We ran r²SCAN on TaCo3Zn2 (space group Cmmm) and found that its shear modulus is 93.6 GPa, its Young's modulus is 237 GPa, its Poisson ratio is 0.26, its density is 10.8 g/cm³, its hydrostatic bulk modulus is 168 GPa and its universal anisotropy index is 0.62.
We ran r²SCAN on YSc3O6 (space group P2_1/m, no. 11) and found that its shear modulus is 91.3 GPa, its Young's modulus is 235 GPa, its Poisson ratio is 0.29, its density is 4.61 g/cm³, its hydrostatic bulk modulus is 181 GPa and its universal anisotropy index is 0.46.
We ran r²SCAN on Sc4RhCu2Ga (space group R-3m, no. 166) and found that its shear modulus is 46.3 GPa, its Young's modulus is 121 GPa, its Poisson ratio is 0.31, its density is 5.75 g/cm³, its hydrostatic bulk modulus is 104 GPa and its universal anisotropy index is 0.43.
When C12H16CdK2N12O16 (space group C2/m, no. 12) is calculated with r2SCAN+rVV10, the shear modulus is 9.4 GPa, the Young's modulus is 25.8 GPa, the Poisson ratio is 0.36, the density is 2.26 g/cm³, the hydrostatic bulk modulus is 25.3 GPa and the universal anisotropy index is 16.
When K3BiTe3 (space group P213) is calculated with r2SCAN+rVV10, the shear modulus is 7.7 GPa, the Young's modulus is 19.3 GPa, the Poisson ratio is 0.26, the density is 4.34 g/cm³, the hydrostatic bulk modulus is 13.4 GPa and the universal anisotropy index is 0.08.
When TaNiAl (space group Amm2, no. 38) is calculated with r²SCAN, the shear modulus is 115 GPa, the Young's modulus is 287 GPa, the Poisson ratio is 0.25, the density is 10.6 g/cm³, the hydrostatic bulk modulus is 191 GPa and the universal anisotropy index is 0.02.
We ran r2SCAN+rVV10 on C12H14N4NiO6 (space group P-1, no. 2) and found that its shear modulus is 9.5 GPa, its Young's modulus is 24.5 GPa, its Poisson ratio is 0.28, its density is 1.82 g/cm³, its hydrostatic bulk modulus is 14.6 GPa and its universal anisotropy index is 5.3.
We ran r2SCAN+rVV10 on CaBi2S4 (space group Pnma) and found that its shear modulus is 20.0 GPa, its Young's modulus is 53.3 GPa, its Poisson ratio is 0.33, its density is 5.54 g/cm³, its hydrostatic bulk modulus is 53.4 GPa and its universal anisotropy index is 1.3.
We ran r²SCAN on ZrTiRh4Zn2 (space group P4/mmm, no. 123) and found that its shear modulus is 82.7 GPa, its Young's modulus is 218 GPa, its Poisson ratio is 0.32, its density is 9.71 g/cm³, its hydrostatic bulk modulus is 201 GPa and its universal anisotropy index is 0.22.
When La2Pd2Pt (space group Immm, no. 71) is calculated with r²SCAN, the shear modulus is 23.3 GPa, the Young's modulus is 64.4 GPa, the Poisson ratio is 0.38, the density is 9.91 g/cm³, the hydrostatic bulk modulus is 89.2 GPa and the universal anisotropy index is 1.4.
We ran r2SCAN+rVV10 on C8H24Ge4MnN2S10 (space group I-4, no. 82) and found that its shear modulus is 9.2 GPa, its Young's modulus is 23.5 GPa, its Poisson ratio is 0.28, its density is 2.15 g/cm³, its hydrostatic bulk modulus is 18.1 GPa and its universal anisotropy index is 0.80.
When Rb2MnF6 (space group Fm-3m) is calculated with r2SCAN+U, the shear modulus is 9.4 GPa, the Young's modulus is 24.6 GPa, the Poisson ratio is 0.30, the density is 3.71 g/cm³, the hydrostatic bulk modulus is 21.0 GPa and the universal anisotropy index is 0.03. In experiments on Rb2MnF6 (Fm-3m), the density is 3.7 g/cm³ (cubic, K2PtCl6 type, flotation).
When strontium peroxide (SrO2) (space group C2/c, no. 15) is calculated with r²SCAN, the shear modulus is 33.1 GPa, the Young's modulus is 86.8 GPa, the Poisson ratio is 0.31, the density is 4.53 g/cm³, the hydrostatic bulk modulus is 73.7 GPa and the universal anisotropy index is 0.98. When SrO2 (tetragonal, I4/mmm) is measured, the density is 4.7 g/cm³.
When Ca3Pd6Sn2 (space group Im-3m, no. 229) is calculated with r²SCAN, the shear modulus is 32.0 GPa, the Young's modulus is 82.6 GPa, the Poisson ratio is 0.29, the density is 7.15 g/cm³, the hydrostatic bulk modulus is 66.0 GPa and the universal anisotropy index is 0.92.
When Zr4Cu2S (space group C2/m, no. 12) is calculated with r²SCAN, the shear modulus is 49.7 GPa, the Young's modulus is 132 GPa, the Poisson ratio is 0.32, the density is 6.59 g/cm³, the hydrostatic bulk modulus is 124 GPa and the universal anisotropy index is 0.80.
When Ni13In9 (space group C2/m, no. 12) is calculated with r²SCAN, the shear modulus is 53.2 GPa, the Young's modulus is 142 GPa, the Poisson ratio is 0.33, the density is 9.35 g/cm³, the hydrostatic bulk modulus is 141 GPa and the universal anisotropy index is 0.47.